r2SCAN+rVV10 gives the (01-12) facet of rhombohedral MnPSe3 in R-3 (top layer a half layer of Se, then Mn, 2 Se and P) a moment within spheres of topmost atoms (Mn) of 4.28 μB.
r2SCAN+U predicts that the (100) facet of monoclinic SrCoF5 in C2/c (top layer F, then F and SrCoF) has a surface energy of 0.41 J/m2.
DFT (r2SCAN) gives the (110) facet of lacunar spinel GaTa4Se8 (top layer 2 Se, then Ta) an outer atoms move out from slab middle (Se) of 0.04 Å.
r2SCAN with HSE06 band edges predicts that Li at an interstitial site (Li_i) in rhombohedral IrF3 in R-3c (in the growth that favours it most) (remark: further charges may be stable) has a formation energy with Fermi level at valence band top (charge +1) of 1.03 eV and a formation energy with Fermi level at valence band top (charge 0) of 3.16 eV.
hybrid DFT (HSE06) predicts that C on O's site in RbZr2(PO4)3 in R-3c (site 36f at 0.05 0.21 0.2) (remark: further charges may be stable) has a transition level above valence band (-1/-2) of 4.76 eV and a transition level below conduction band (-1/-2) of 1.56 eV.
PBE0 predicts that Sn incorporated on the Hf sublattice adjacent to Al incorporated on the Hf sublattice (SnHf–AlHf) in baddeleyite-type HfO2 has a binding energy (positive if they attract) (Al_Hf(0) + Sn_Hf(0) → Al_Hf–Sn_Hf(0)) of 0.07 eV, a binding energy (positive if they attract) (Al_Hf(-1) + Sn_Hf(0) → Al_Hf–Sn_Hf(-1)) of 0.09 eV and a binding energy (positive if they attract) (Al_Hf(-1) + Sn_Hf(-2) → Al_Hf–Sn_Hf(-3)) of 0.24 eV.
DFT (r2SCAN) gives the (010) facet of monoclinic Ba3Al10GeO20 in C2/m (top layer 2 O, then 2 Al, from the bulk band edges) an ionization potential of 7.37 eV.
DFT (r2SCAN) predicts that the (110) facet of cubic GdMg3 in Fm-3m (top layer GdMg3, then GdMg3) has a tensile surface stress averaged over directions of 0.7 N/m.
r2SCAN with HSE06 band edges gives Zn incorporated on the Cu sublattice (ZnCu) in tetragonal MgCuAs in P4/nmm (in the growth that favours it most) (remark: further charges may be stable) a formation energy with Fermi level at valence band top (charge +1) of 0.95 eV and a formation energy with Fermi level at valence band top (charge 0) of 1.17 eV.
r2SCAN with HSE06 band edges gives a P antisite on the Ga site (PGa) in cubic ordered In0.75Ga0.25P in P-43m a unpaired electrons (charge +2) of 0.00, a unpaired electrons (charge +1) of 1 and a unpaired electrons (charge 0) of 0.00.
hybrid DFT (HSE06) predicts that H at an interstitial site (H_i) in monoclinic Lu2O2(O2) in C2/m has a transition level above valence band (+1/-1) of 2.38 eV and a transition level below conduction band (+1/-1) of 3.55 eV.
DFT (r2SCAN) predicts that the (001) facet of orthorhombic AgPdRhO4 in Imma (top layer 2 O, then 2 Rh, from the bulk band edges) has an electron affinity of 4.98 eV.